RhSi (rhodium silicide) (Pnma, No. 62), C bound to the Rh vacancy, C next to 4 Si and 1 Rh, host Si displaced off the lattice sites by r2SCAN meta-GGA (remark: not checked against measurements) -> binding energy of interstitial C to the vacancy (positive if they attract, without zero-point energy) 1.75 eV, binding energy of interstitial C to the vacancy (positive if they attract, with zero-point energy) 1.75 eV